First-principles data

Within DD-PBE0 on HSE06 geometries, P on C's site next to Ti on Si's site in 4H-SiC (P63mc) (4H polytype, charge 0, spin 1/2, on the quasi-cubic site of C and the quasi-cubic site of Si, about Cs symmetry) (remark: not fully relaxed) is found to have a net spin on all the C atoms of 0.14 electrons, a net spin on all the P atoms of 0.03 electrons, a net spin on all the Si atoms of 0.17 electrons and a net spin on all the Ti atoms of 0.67 electrons.

Within DD-PBE0 on HSE06 geometries, a N–O defect pair (N_C–O_C) in cubic C (Fd-3m) (q = 0, S = 1/2, approximate Cs symmetry) is found to have a net spin on all the C atoms of 0.89 electrons, a net spin on all the N atoms of 0.01 electrons and a net spin on all the O atoms of 0.10 electrons.

C on O's site next to Ca on Hf's site in monoclinic HfO2 (P21/c) (charge 0, spin 1, on the O site with 3 Hf at a mean 2.08 Å, about C1 symmetry) was studied in DD-PBE0 on HSE06 geometries, where its net spin on all the C atoms equals 1.24 electrons, its net spin on all the Ca atoms equals 0.04 electrons, its net spin on all the Hf atoms equals 0.21 electrons and its net spin on all the O atoms equals 0.51 electrons.

Within PBEsol on HSE06 geometries, a C–Sc defect pair (C_O–Sc_Zr) in m-O2Zr (0 charge state, spin-1/2, at the O site with 3 Zr neighbors at an average distance of 2.09 Å, near-C1 symmetry) (remark: this charge is never the stable one) is found to have a net spin on all the C atoms of 0.57 electrons, a net spin on all the O atoms of 0.26 electrons, a net spin on all the Sc atoms of 0.04 electrons and a net spin on all the Zr atoms of 0.13 electrons.